| Compound | Space group | Method | Result |
|---|---|---|---|
| YScAl2N4 | Pmmm | MACE-MPA-0 (machine-learned potential) | energy of formation -1.22 eV per atom |
| Fe2Pt3Ni3 | No. 99 | DFT (PBE) | net moment 1.17 μB per atom |